Simulation summary

| Crystal | Space group | Method | Near-Fermi-level density of states (DOS, window half-width ≈ 0.2 eV) [states/eV per atom] |
|---|---|---|---|
| PbSi3C2Ge2 | Cmm2 | r2SCAN | 0.256 |